First-principles data

| Compound | System | Method | Remark | Summed infrared intensity of their stretches (before the step, field normal to the surface) [km/mol] |
|---|---|---|---|---|
| otherwise H-covered Si(001)-2×1 | those unreacted Si-H bonds that were held in place (13 per cell) around the step H2O(g) → OH* + H* (at the two atoms of one dimer (bare Si and bare Ge)), 2.4 nm² cell | finite-field PBEsol | not checked against measurements; each bond is taken as a local mode | 168 |